Computed values

## Mn2Ge [I4/mmm, #139]
DFT-r2SCAN results
density of states within about 0.2 eV of the Fermi level: 0.606 states/eV per atom
spin polarisation near the Fermi level: 2.45 %
largest spin moment on one atom: 3.040 μB

## CrAl4 [I4/m], (110) surface, 9.1 Å film
DFT-HSE06 results
density of states within about 0.2 eV of the Fermi level: 0.458 states/eV per atom
spin polarisation near the Fermi level: 10.27 %
largest spin moment on one atom: 3.275 μB

## LaAu4(001) slab [I4/mmm, #139], t_film = 7.2 Å
TM results
density of states within about 0.2 eV of the Fermi level: 0.430 states/eV per atom

## Fe2CoNi(11-20) slab [R3m, #160], t_film = 6.2 Å
DFT-r2SCAN results
remark: doubtful: the cells may differ in a second way, such as a distortion that only some of them made, so their differences needn't come from the stated change
density of states within about 0.2 eV of the Fermi level: 0.666 states/eV per atom
spin polarisation near the Fermi level: -62.10 %

## BaFeRhP2(100) slab [I-4m2, #119], t_film = 5.8 Å
DFT-PBEsol results
density of states within about 0.2 eV of the Fermi level: 0.757 states/eV per atom
spin polarisation near the Fermi level: -21.25 %
largest spin moment on one atom: 1.412 μB

## Ti4PtZn(101) slab [P4/mmm, #123], t_film = 8.9 Å
DFT-HSE06 results
density of states within about 0.2 eV of the Fermi level: 0.696 states/eV per atom

## IrCu, (100) film, about 11 Å thick ({111} on the underlying cubic axes)
TASK results
density of states within about 0.2 eV of the Fermi level: 1.122 states/eV per atom

## Ni6SnTe2(100) slab [I4mm, #107], t_film = 5.6 Å
DFT-PBEsol results
density of states within about 0.2 eV of the Fermi level: 0.872 states/eV per atom

## HfPd4Au4(001) slab [I4/mmm, #139], t_film = 5.8 Å
DFT-PBEsol results
density of states within about 0.2 eV of the Fermi level: 0.576 states/eV per atom

## Y4AgZn(110) slab [P4/mmm, #123], t_film = 12.5 Å
optB86b-vdW results
density of states within about 0.2 eV of the Fermi level: 1.422 states/eV per atom

## TaRhCoZn [I-4m2], (100) surface, 6.0 Å film
DFT (LDA) results
density of states within about 0.2 eV of the Fermi level: 0.939 states/eV per atom

## TaW4Mo4(100) slab [I4/mmm, #139], t_film = 18.9 Å
r2SCAN+SOC results
density of states within about 0.2 eV of the Fermi level: 0.647 states/eV per atom

## Cu3Au-type VIr3(311) slab, t_film = 6.9 Å
DFT-r2SCAN results
density of states within about 0.2 eV of the Fermi level: 0.992 states/eV per atom

## BaAgGaGe2(100) slab [I-4m2, #119], t_film = 4.6 Å
DFT (LDA) results
density of states within about 0.2 eV of the Fermi level: 0.520 states/eV per atom

## Ni3CuSn3(010) slab [Cm, #8], t_film = 10.1 Å
DFT-HSE06 results
density of states within about 0.2 eV of the Fermi level: 0.470 states/eV per atom

## Pd4AuSn(100) slab [C2/m, #12], t_film = 12.5 Å
rev-vdW-DF2 results
density of states within about 0.2 eV of the Fermi level: 0.466 states/eV per atom

## Fe3GaAl(10-11) slab [R-3m, #166], t_film = 8.3 Å
DFT-PBEsol results
density of states within about 0.2 eV of the Fermi level: 0.843 states/eV per atom
spin polarisation near the Fermi level: -30.58 %
largest spin moment on one atom: 2.143 μB

## SrY2S3(11-20) slab [P-3m1, #164], t_film = 5.9 Å
DFT-PBEsol results
density of states within about 0.2 eV of the Fermi level: 0.436 states/eV per atom

## AgInTiS3, thin (010)-oriented layer, about 8 Å thick, orientation given in the ordered crystal's axes, with mercury in place of the outermost indium
DFT-PBEsol results
density of states within about 0.2 eV of the Fermi level: 0.348 states/eV per atom

## SrHfIr2Al [I-4m2, #119]
DFT-r2SCAN results
density of states within about 0.2 eV of the Fermi level: 0.483 states/eV per atom

## VIrCuGa, thin (110)-oriented layer, ~10 Å thick, outermost Cu replaced by Au
BLYP results
density of states within about 0.2 eV of the Fermi level: 0.765 states/eV per atom

## VPtS2Se2 [C2/m, #12], two-dimensional (2D) nanosheet, 2-layer
DFT-r2SCAN results
density of states within about 0.2 eV of the Fermi level: 0.282 states/eV per atom
spin polarisation near the Fermi level: 51.24 %
largest spin moment on one atom: 1.234 μB

## SrCaAuAg(110) slab [F-43m, #216], t_film = 5.2 Å
MS0 results
remark: doubtful
density of states within about 0.2 eV of the Fermi level: 0.714 states/eV per atom

## CaAuSb [P6_3mc, #186]
TASK results
density of states within about 0.2 eV of the Fermi level: 0.016 states/eV per atom